Calculated properties

Within r²SCAN+rVV10, the short-circuited TiB<sub>2</sub>(0001)/Pca2_1-Hf<sub>0.5</sub>Zr<sub>0.5</sub>O<sub>2</sub>(001)/TiB<sub>2</sub>(0001) heterostructure with each electrode terminated by its B plane (8 cation planes thick, ordered alloy, AlB2-type TiB2 strained to fit the film, abrupt single-domain model, polarization counted from cubic fluorite, planes counted from the interface that the polarization points away from) (remark: not checked against measurements) is found to have a mean cation Bader charge in cation plane 1 of 2.57 e, a mean cation Bader charge in cation plane 2 of 2.66 e, a mean cation Bader charge in cation plane 3 of 2.67 e, a mean cation Bader charge in cation plane 4 of 2.67 e, a mean cation Bader charge in cation plane 5 of 2.67 e and a mean cation Bader charge in cation plane 6 of 2.67 e.

Within r²SCAN+rVV10, a shorted capacitor of wurtzite AlN (0001) between Hf(0001) electrodes (8 cation planes thick, hcp Hf strained to fit the film, single domain, planes counted from the interface that the polarization points away from) (remark: not checked against measurements; an interface reacted) is found to have a mean cation Bader charge in cation plane 1 of 0.22 e, a mean cation Bader charge in cation plane 2 of 2.40 e, a mean cation Bader charge in cation plane 3 of 2.40 e, a mean cation Bader charge in cation plane 4 of 2.40 e, a mean cation Bader charge in cation plane 5 of 2.40 e and a mean cation Bader charge in cation plane 6 of 2.40 e.

a thin-film AlN(0001) capacitor (wurtzite phase, NbO<sub>2</sub>-terminated SrNbO<sub>3</sub>(001) electrodes, short-circuited) (8 cation planes thick, cubic perovskite SrNbO3 strained to fit the film, abrupt single-domain model, planes counted from the interface that the polarization points away from) was studied in r²SCAN+rVV10 (remark: not checked against measurements; the electrode is strained by up to 5.7%; an electrode reconstructed), where its mean cation Bader charge in cation plane 1 equals 2.38 e, its mean cation Bader charge in cation plane 2 equals 2.39 e, its mean cation Bader charge in cation plane 3 equals 2.40 e, its mean cation Bader charge in cation plane 4 equals 2.39 e, its mean cation Bader charge in cation plane 5 equals 2.40 e and its mean cation Bader charge in cation plane 6 equals 2.40 e.

a shorted capacitor of wurtzite AlN (0001) between Re(0001) electrodes (8 cation planes thick, hcp Re strained to fit the film, abrupt single-domain model, planes counted from the interface that the polarization points away from) was studied in r²SCAN+rVV10 (remark: not checked against measurements), where its mean cation Bader charge in cation plane 1 equals 2.39 e, its mean cation Bader charge in cation plane 2 equals 2.40 e, its mean cation Bader charge in cation plane 3 equals 2.40 e, its mean cation Bader charge in cation plane 4 equals 2.40 e, its mean cation Bader charge in cation plane 5 equals 2.40 e and its mean cation Bader charge in cation plane 6 equals 2.40 e.